PBEsol gives wolframite-type nickel molybdate (No. 13) (-1% equibiaxial strain in (001)) a net magnetic moment of 0.33 μB per atom. r²SCAN+rVV10 predicts that Mo3Ti2Se7Te3 (P3m1) has a density of 6.450 g/cm³, a mean distance to the nearest neighbour of 2.585 Å, a lattice constant a of 3.478 Å, a lattice constant c of 32.42 Å and a mean distance from the Mo site to its 6 nearest neighbours of 2.623 Å. PBEsol predicts that Ir3P2 (No. 115) has a volume of 14.2 Å³ per atom. r2SCAN gives HfNb2Pd15Si3 (No. 65) (-1.6% [010] uniaxial strain) a longest distance from Si to its first shell of neighbours of 2.450 Å and a mean transverse strain of 0.500 %. HSE06 predicts that manganese germanium nitride (No. 194) (remark: without LO-TO splitting) has a highest zone-center phonon frequency of 795 cm⁻¹. PBEsol gives TiNbMo3Al3 (No. 25) a density of states within about 0.2 eV of the Fermi level of 0.678 states/eV per atom. PBEsol predicts that Ga2AlNAs2 (No. 156) has a formation energy of -0.18 eV per atom. r2SCAN predicts that Sc2Pt8As (No. 123) has a density of states within about 0.4 eV of the Fermi level of 0.386 states/eV per atom. GW (G0W0 from r²SCAN) gives LaScAl2O6 (No. 164) (+0.5% [11-20] uniaxial strain) a theoretical band gap of 5.37 eV. MACE-MPA-0 (machine-learned potential) gives thallium(I) selenide (No. 164) an elastic constant C44 of 7.19 GPa, a Poisson's ratio (Hill average) of 0.290, a longitudinal speed of sound in a polycrystal of 1.646 km/s, a transverse speed of sound in a polycrystal of 0.895 km/s and an elastic Debye temperature of 90.56 K. r²SCAN+D3(BJ)-ATM gives C2H6S2 (No. 19) (+3% [100]/[010] shear strain) a mean electron effective mass of 1.39 electron masses. LDA gives hydrogen chloride (No. 62) (under 1.5 GPa pressure) a hole mass (harmonic mean over directions) of 1.029 m_e. r2SCAN predicts that HfPdNiAl (P63mc) has a reflectance at 589 nm of 37.80 %, a refractive index at 589 nm of 3.037, an extinction coefficient at 589 nm of 1.799, a refractive index at 193 nm of 1.677 and an extinction coefficient at 193 nm of 1.873. vdW-DF-cx gives MoTlOF2 (P4/mmm) (remark: doubtful) a largest spin moment on one atom of 0.000 μB. PBEsol predicts that P3-NaVS2 (remark: not the ground state) has a formation energy of -1.03 eV per atom. MACE-MPA-0 (machine-learned potential) gives Zr6IrSb2 (No. 189) (+2.4% equibiaxial strain in (0001)) a volume of 22.1 Å³ per atom. PBEsol gives MnWC2 (No. 194) a bulk modulus of 380 GPa. evGW0@r²SCAN predicts that NaHg2GaSe3S (No. 8) has a theoretical smallest direct gap of 1.241 eV. HSE06 gives AuPd2CuSn2 (P3m1) a density of states within about 0.2 eV of the Fermi level of 0.257 states/eV per atom, an elastic constant C11 of 179.8 GPa, an elastic constant C12 of 115.2 GPa, an elastic constant C13 of 95.34 GPa, an elastic constant C33 of 164.7 GPa and an elastic constant C44 of -0.24 GPa. BEEF-vdW gives C2H6N4Se2 (P21/c) (at 3 GPa) a volume of 10.7 Å³ per atom. r2SCAN gives Ir3Fe3Cu2 (No. 65) (-2.4% equibiaxial strain in (001)) a net magnetic moment of 1.37 μB per atom. PET-OMat-S (machine-learned potential) gives RbTl2TaSe4 (No. 121) a lowest optical phonon at the zone centre (negative if imaginary) of 25.95 cm⁻¹. PBEsol gives Sr3In2SnGe (No. 44) (constrained to the Sr3Al2SnGe lattice) a theoretical band gap of 0.00 eV. r2SCAN predicts that SrSiF (R-3m) has a volume of 20.1 Å³ per atom.